First-principles data

Rh1 V4 (No. 12), (010) facet, 8.3 Å film
functional: optB88-vdW
density of states within about 0.2 eV of the Fermi level: 1.234 states/eV per atom

Au1 Ga1 Zn4 (No. 123), (110) facet, 7.3 Å film
functional: mTASK
remark: doubtful
density of states within about 0.2 eV of the Fermi level: 0.202 states/eV per atom